{"formula": "BRh3Zr", "sg": "Pm-3m", "case": "(2 1 1) facet", "xc": "DFT-r2SCAN", "E_surf [J m⁻²]": 2.4}